wurtzite GaSb (space group P63mc), (10-10)-oriented surface, d_slab = 7.5 Å / PBE+D3(BJ) (remark: doubtful: it includes the strain energy of another functional's geometry) / surface energy: 0.6 J/m²
hexagonal BaSrTi2Te6 (space group P-6m2) / MACE-MPA-0 (machine-learned potential) / volume: 31 Å³ per atom
delafossite LaCuO2 (space group R-3m), (11-20)-oriented surface, d_slab = 9.6 Å / HSE06 / ionization energy: 4.5 eV
tetragonal HfZr2WO8 (space group P-4m2) / PBEsol / density of states within about 0.4 eV of the Fermi level: 0.294 states/eV per atom / energy of mixing from Hf3WO8 and Zr3WO8 in the P-4m2 structure: -0.748 meV/atom
trigonal GaAl2As2Sb (space group P3m1), neutral antisite Sb on the Ga sublattice, 24-atom supercell, referenced to the pure elements / PET-OMat-S (machine-learned potential) / formation energy: 1.7 eV
Cd3HgZn2Te6 (space group P1) / PBEsol / formation energy: -0.3 eV per atom
trigonal LiCuCl2 (space group P3m1), (11-20)-oriented surface, d_slab = 5.8 Å / PBE+D3 / electron affinity: 2.9 eV
hexagonal Ti2GaAs3 (space group P-6m2), P incorporated on the As sublattice (next to 3 Ga and 3 Ti), 1 of 12 replaced / PBEsol / substitution energy: -0.3 eV
hexagonal In2Bi (space group P63/mmc), (11-20)-oriented surface, d_slab = 5.4 Å / PBEsol / mean distance to the nearest neighbour: 3.168 Å / distance between the film's outermost nuclei: 2.782 Å / shortest distance between two atoms: 3.100 Å
trigonal Ga2AlP3 (space group P3m1) / PET-OMAD-S (machine-learned potential) / formation energy: -0.5 eV per atom
Ca2NH (space group P-3m1), (10-10) surface, 15.0 Å film / PBEsol / calculated band gap: 0.6 eV
Hg2ZnS3 (space group Imm2) / r2SCAN / volume: 24 Å³ per atom